DFT results

At the HSE06 ΔSCF level, a Si atom (bonded to 1 H at 1.48 Å and 3 Si at 2.34 to 2.35 Å; bonded to the added H; 5.0 Å into the Si from the interface) at a Si vacancy with added 4 H (charge 0; 3.4 Å into the Si from the interface) in a stack of SiO2 on Si(001) (model 3) (remark: atoms' shifts narrowly missed their lab check; one small model of the interface; the frozen core made Si's shifts 12% too large in test molecules) shows a defect-induced shift in the Si 2p binding energy of the same atom of -0.11 eV.